formula	space group	case	theory	remark	result
SnSr$_2$O$_4$	P4$_2$/ncm, tetragonal	substitutional bismuth on the tin site, substitution level 1/4	BLYP	doubtful	net spin moment of the cell 0.356 μB; largest spin moment on one atom 0.065 μB
BiCd$_2$YO$_6$	R3, rhombohedral	neutral hydrogen at an interstitial site, supercell size: 30 atoms	DFT (LDA)	doubtful	net spin moment of the cell 0.000 μB; largest spin moment on one atom 0.000 μB
AuCsF$_4$	C2/m, monoclinic	substitutional magnesium on the gold site (site 2 of 2), substitution level 1/4	DFT (r2SCAN)	-	net spin moment of the cell 1 μB; largest spin moment on one atom 0.166 μB
Zn$_5$MgSSe$_5$	Pm, monoclinic	neutral zinc vacancy (site 1 of 5), supercell size: 24 atoms	DFT (LDA)	doubtful	net spin moment of the cell 0.046 μB
AlBiB$_2$O$_6$	C2, monoclinic	substitutional germanium on the aluminum site, substitution level 1/4	DFT (PBEsol)	-	net spin moment of the cell 1 μB; largest spin moment on one atom 0.178 μB
AuCuF$_5$	C2/c, monoclinic	neutral copper vacancy, supercell size: 28 atoms	r²SCAN+rVV10	-	net spin moment of the cell 1 μB; largest spin moment on one atom 0.794 μB
SnS$_2$	R$\bar{3}$m, rhombohedral	substitutional scandium on the tin site (site 2 of 2), substitution level 1/12	DFT (LDA)	doubtful	net spin moment of the cell 0.425 μB; largest spin moment on one atom 0.049 μB
ordered SrS$_{0.2}$Se$_{0.8}$	I4/mmm, tetragonal	neutral strontium vacancy (next to 4 S and 2 Se), supercell size: 30 atoms	DFT (PBEsol)	doubtful: the moment doesn't fit the electron count, so bands are partly filled on this k-mesh	net spin moment of the cell 1.307 μB; largest spin moment on one atom 0.497 μB
Co	Fm$\bar{3}$m, cubic	substitutional calcium impurity, substitution level 1/27	DFT (r2SCAN)	doubtful	net spin moment of the cell 46.77 μB
ordered Rb$_{0.8}$K$_{0.2}$I	Immm, orthorhombic	neutral rubidium vacancy (site 2 of 2), supercell size: 30 atoms	DFT (PBEsol)	doubtful	net spin moment of the cell 0.322 μB; largest spin moment on one atom 0.047 μB
hexagonal GaYO$_3$	P6$_3$cm, hexagonal	substitutional cadmium on the gallium site, substitution level 1/6	EV93	-	net spin moment of the cell 1.01 μB; largest spin moment on one atom 0.158 μB
Zn$_2$HgMg$_3$Te$_6$	P3m1, trigonal	substitutional silver on the mercury site, substitution level 1/4	hybrid DFT (HSE06)	doubtful	net spin moment of the cell 0.000 μB; largest spin moment on one atom 0.000 μB
Rh$_5$Ru$_4$	I4/mmm, tetragonal	substitutional iron on the rhodium site (next to 8 Rh and 4 Ru), substitution level 1/15	SOGGA	doubtful: the result may owe much to the strain of another method's geometry	net spin moment of the cell 1.797 μB; largest spin moment on one atom 2.543 μB
GaInO$_3$ II	-	substitutional molybdenum on the indium site, substitution level 1/6	DFT (r2SCAN)	-	net spin moment of the cell 2.961 μB
AuK$_2$P	Cmcm, orthorhombic	substitutional selenium on the phosphorus site, substitution level 1/8	MS0	doubtful	net spin moment of the cell 0.014 μB; largest spin moment on one atom 0.000 μB
ordered GaSe$_{0.75}$S$_{0.25}$	P$\bar{6}$m2, hexagonal	substitutional cadmium on the gallium site (site 2 of 4), 3.12% Cd substitution	DFT (LDA)	doubtful	net spin moment of the cell 0.000 μB; largest spin moment on one atom 0.000 μB
SrLi$_2$AsH	Cmcm, orthorhombic	neutral hydrogen vacancy, supercell size: 40 atoms	DFT (r2SCAN)	-	net spin moment of the cell 1 μB; largest spin moment on one atom 0.055 μB
YSeF	P4/nmm, tetragonal	neutral yttrium vacancy, supercell size: 24 atoms	DFT (LDA)	doubtful	net spin moment of the cell 0.000 μB; largest spin moment on one atom 0.000 μB
elpasolite-type AlNaRb$_2$F$_6$	-	substitutional vanadium on the aluminum site, substitution level 1/4	DFT (r2SCAN)	-	net spin moment of the cell 1.999 μB; largest spin moment on one atom 1.874 μB
ilmenite-type VCuO$_3$	R$\bar{3}$, rhombohedral	substitutional strontium on the vanadium site, substitution level 1/8	r²SCAN+D3(BJ)	-	net spin moment of the cell 3 μB; largest spin moment on one atom 0.444 μB
2H-MoS$_2$	-	substitutional lanthanum on the molybdenum site, substitution level 1/8	LDA+U	doubtful	net spin moment of the cell 1.815 μB; largest spin moment on one atom 0.263 μB
W$_6$PCl$_{17}$	Imm2, orthorhombic	neutral chlorine vacancy (site 3 of 8), supercell size: 24 atoms	DFT (PBEsol)	doubtful	net spin moment of the cell 0.495 μB; largest spin moment on one atom 0.123 μB
MoO3-II	P21/m	Ru substituting for Mo, 1 in 8	DFT (r2SCAN)	-	net spin moment of the cell 2 μB; largest spin moment on one atom 0.798 μB
PdLi$_2$TeO$_6$	R3, rhombohedral	substitutional antimony on the tellurium site, substitution level 1/4	DFT (PBEsol)	-	net spin moment of the cell 0.999 μB; largest spin moment on one atom 0.090 μB